First-principles data

DFT-LDA run on hexagonal B6Hf2Sc [#191] finished: mean density of states in a window of roughly ±0.2 eV centred on E_F = 0.151 states/eV per atom
DFT (r2SCAN) run on orthorhombic AgCu2Ir [#47], on the lattice of Ru2IrAg finished: EPC constant λ = 0.659, electron mean free path at 300 K = 4.580 nm